DFT results

When In2VFCl4 in P4/mmm, No. 123 is calculated with HSE06, the magnetization M is 0.25 μB/atom.
When the (010) surface plane of Y3Sc2AlN6 in C2/m, No. 12 (14.7 Å thick) is calculated with r2SCAN, the electron affinity is 2.20 eV.
We ran r2SCAN on a Ge substitutional on Sb in Ba2LaSbO6 in C2/m, No. 12 (1/4 substitution) and found that its substitutional energy is 2.19 eV.
We ran PBEsol on the (101) surface of Ti4Pd in I4/mmm (9.1 Å film) and found that its N(E) within ~0.2 eV of EF is 1.471 states/eV per atom.